Calculated properties

We ran vdW-DF3-opt1 on the (100) surface of Ta4Mo3 (C2/m) (5.1 Å film) and found that its work function is 4.41 eV.

We ran HSE on Lu<sub>4</sub>ZrTi<sub>3</sub>O<sub>14</sub> (R-3m) and found that its median energy of the optical transitions is 9.197 eV.

When Cu<sub>2</sub>CdGeSTe<sub>3</sub>(0 1 0) surface (Cm) (film thickness 4.2 Å) is calculated with HSE, the electron affinity is 3.81 eV.

When Ti2Ru3Ga (P-3m1) is calculated with MACE-MPA-0 (machine-learned potential), the elastic constant C44 is 134.2 GPa, the Poisson's ratio (Hill average) is 0.277, the longitudinal speed of sound in a polycrystal is 6.572 km/s, the transverse speed of sound in a polycrystal is 3.651 km/s and the elastic Debye temperature is 499.0 K.

We ran HSE on gallium replacing tin (site 2 of 4) in Sn<sub>8</sub>GeSi<sub>7</sub> (P-4) (1 out of 16) and found that its calculated widest gap near the Fermi level is 0.524 eV and its calculated gap between filled and empty levels is 0.000 eV.

We ran r²SCAN+SOC on Ta<sub>2</sub>W<sub>3</sub>Mo<sub>2</sub>(10-11) surface (R-3m) (film thickness 11.4 Å) and found that its density of states within about 0.2 eV of the Fermi level is 0.650 states/eV per atom.

When the (10-10) surface of Pd4Cu3Al2 (P-3m1) (10.9 Å film) is calculated with HSE (remark: doubtful: it includes the strain energy of another functional's geometry), the surface energy is 1.75 J/m².

When TaMo<sub>2</sub>BC (Pmc2<sub>1</sub>) is calculated with GGA-PBEsol, the bulk modulus is 301 GPa.

When the (001) surface of CsHg2GaSe4 (I222) (13.7 Å film) is calculated with HSE, the surface energy is 0.09 J/m².

When CoAgAl<sub>5</sub> (Cm) is calculated with MACE-MPA-0 (machine-learned potential), the volume is 15.3 Å³ per atom.

When phosphorus replacing nitrogen (4-fold site) in Nb<sub>4</sub>N<sub>5</sub> (I4/m) (dopant: P, 5%) is calculated with v2-sregTM, the density of states within about 0.4 eV of the Fermi level is 0.284 states/eV per atom.

We ran r²SCAN on Co<sub>2</sub>Pd<sub>2</sub>Ni(1 1 0) surface (I4mm) (film thickness 5.5 Å) and found that its density of states within about 0.2 eV of the Fermi level is 0.900 states/eV per atom, its spin polarisation near the Fermi level is -66.81 % and its largest spin moment on one atom is 2.199 μB.